Calculated properties

InSe (Pnnm) by HSE => calculated smallest valence-to-conduction band separation at the same k-point 1.86 eV, calculated Eg^SOC 1.17 eV; vs experiment: InSe (phase not stated): band gap = 1.2 eV (direct, bulk); InSe (rhombohedral, R3m): smallest direct gap = 1.35 eV
HfV2N3 (P2/c) by r²SCAN => calculated density 8.84 g cm⁻³, decomposition energy ΔEd (compound minus competing phases) 80 meV per atom, cohesive energy 6.47 eV/atom
BiScSe (P4/nmm, no. 129) by r2SCAN+rVV10 => formation energy from the elements -1.19 eV/atom
Ho3BiS6 (Ia-3, no. 206) by r²SCAN => calculated density 5.77 g cm⁻³, decomposition energy ΔEd (compound minus competing phases) 14 meV per atom
K2HgSe2 (C2/m, no. 12) by r2SCAN+rVV10 => shear modulus μ 5 GPa, modulus of elasticity 15 GPa
WPt3 (C2/m, no. 12), (001) face by r²SCAN => work function Φ 5.36 eV
CuTiTeO6 (C2, no. 5) by r²SCAN => volume per atom 11.2 Å³/atom
Nb3Ge5As (C2, no. 5), (201) face by r2SCAN+rVV10 => work function Φ 4.39 eV
Y2MgNSe2F (P2_1/m, no. 11) by r2SCAN+rVV10 => net spin moment 0.00 μ_B/atom
Ba2P2S6 (P21/c) by r²SCAN => formation energy from the elements -1.39 eV/atom
Mn2Cu2Sn3 (Pnma, no. 62) by r²SCAN => calculated density 7.76 g cm⁻³, decomposition energy ΔEd (compound minus competing phases) 84 meV per atom, cohesive energy 3.42 eV/atom, Fermi-level density of states 0.44 per eV per atom
HgGaF5 (C2/c, no. 15) by r2SCAN+rVV10 => net spin moment 0.00 μ_B/atom
Y8Co4PdSi4I7 (R3m, no. 160) by r2SCANh => formation energy from the elements -1.04 eV/atom
Na2Ti2O5 (Ima2, no. 46) by HSE => calculated smallest valence-to-conduction band separation at the same k-point 3.99 eV
BaPt4P6 (R-3, no. 148) by r²SCAN => net spin moment 0.00 μ_B/atom
Cs2Sb2As4Te (P-1, no. 2) by r2SCAN+rVV10 => formation energy from the elements -0.35 eV/atom
Pb8Tb18NiI18 (P-3m1, no. 164) by r2SCAN+rVV10 => calculated density 7.25 g cm⁻³, decomposition energy ΔEd (compound minus competing phases) 23 meV per atom, Fermi-level density of states 0.18 per eV per atom
Mo2N3 (P6_322, no. 182) by r²SCAN => net spin moment 0.00 μ_B/atom
Sc3HfN (P6_3/mmc, no. 194), (0001) face by r²SCAN => specific surface energy 1.24 J/m2
CeGaO3 (Pnma) by r²SCAN => calculated density 7.32 g cm⁻³, decomposition energy ΔEd (compound minus competing phases) 25 meV per atom, cohesive energy 5.98 eV/atom; vs experiment: CeGaO3 (perovskite): density = 7.333 g/cm³ (from unit-cell volume)
Heusler Ru2TiSi by r²SCAN => calculated density 8.72 g cm⁻³, decomposition energy ΔEd (compound minus competing phases) -141 meV per atom, cohesive energy 6.45 eV/atom
LiGa4Al12As16 (I-43m), (110) surface by r²SCAN (remark: on the AlAs side of (110), N next to Al, H to As) => dissociation barrier of adsorbed NH3 (r2SCAN) 1.27 eV, TS energy for NH3 bond scission calculated with the r2SCAN meta-GGA -0.36 eV, r²SCAN co-adsorption energy of adjacent NH3 fragments -0.51 eV
filled skutterudite TbFe4P12 by r²SCAN => calculated density 5.36 g cm⁻³, decomposition energy ΔEd (compound minus competing phases) 24 meV per atom, Fermi-level density of states 0.37 per eV per atom
HfTiN2 (R-3m, no. 166), (10-14) face, slab: large by RPBE => H adsorption energy (RPBE) -0.21 eV